DFT results

* cubic ruthenium monoaluminide (Pm3̄m), random substitution of aluminum by antimony, 25.0 defects per 100 lattice sites, i.e. 50% of the Al sublattice: GGA-PBEsol typical nearest-neighbour Al–Al separation 2.98 Å, typical separation of Al from its nearest Sb neighbour 3.06 Å, typical separation of Al from its nearest Ru neighbour 2.60 Å, typical nearest-neighbour Sb–Sb separation 3.14 Å, typical separation of Sb from its nearest Ru neighbour 2.63 Å, typical nearest-neighbour Ru–Ru separation 3.06 Å